{"formula": "gas-phase dissociative ionization W(CO)4(thf) + e⁻ → W(CO)4⁺ + C4H8O + 2 e⁻", "case": "thf: tetrahydrofuran", "xc": "ωB97M-V//ωB97X-D3(BJ)", "remark": "not checked against measurements; far from the other functionals", "Eth (thermochemical, 0 K) [eV]": 9.39}
{"formula": "gas-phase dissociative electron attachment e⁻ + YCp2Br → YCp2 + Br⁻", "xc": "PBE0-D3(BJ)//ωB97X-D3(BJ)", "remark": "not checked against measurements", "Eth (thermochemical, 0 K) [eV]": 1.61}
{"formula": "gas-phase dissociative ionization e⁻ + SnMe3(O2CH) → SnMe2(O2CH)⁺ + CH3 + 2 e⁻", "xc": "CCSD(T)//ωB97X-D3(BJ)", "remark": "not checked against measurements", "Eth (thermochemical, 0 K) [eV]": 9.15}
{"formula": "gas-phase dissociative electron attachment e⁻ + Te(NH2)(OtBu) → Te(OtBu)⁻ + NH2", "xc": "ωB97M-V//ωB97X-D3(BJ)", "remark": "not checked against measurements", "Eth (thermochemical, 0 K) [eV]": 0.56}
{"formula": "the gas-phase ion-pair formation e⁻ + NbF4(OiPr) → NbF4⁻ + OiPr⁺ (rearranged) + e⁻", "xc": "B2GP-PLYP-D3(BJ)//ωB97X-D3(BJ)", "remark": "not checked against measurements", "Eth (thermochemical, 0 K) [eV]": 8.22}
{"formula": "the gas-phase dissociative electron attachment e⁻ + ZnHPh → ZnPh⁻ + H", "xc": "CCSD(T)//ωB97X-D3(BJ)", "remark": "not checked against measurements", "Eth (thermochemical, 0 K) [eV]": 2.20}
{"formula": "gas-phase dissociative ionization e⁻ + Ti(OMe)4(OMe2) → Ti(OMe)4 + Me2O⁺ + 2 e⁻", "xc": "r2SCAN-D4//ωB97X-D3(BJ)", "remark": "not checked against measurements", "Eth (thermochemical, 0 K) [eV]": 9.84}
{"formula": "gas-phase dissociative ionization e⁻ + GeH3(hmds) → GeH2(hmds) + H⁺ + 2 e⁻", "case": "hmds: bis(trimethylsilyl)amido", "xc": "B2GP-PLYP-D3(BJ)//ωB97X-D3(BJ)", "remark": "not checked against measurements", "Eth (thermochemical, 0 K) [eV]": 16.98}
{"formula": "gas-phase dissociative ionization e⁻ + SbCl3(SMe2) → SbCl3 + Me2S⁺ + 2 e⁻", "xc": "PBE0-D3(BJ)//ωB97X-D3(BJ)", "remark": "not checked against measurements", "Eth (thermochemical, 0 K) [eV]": 8.92}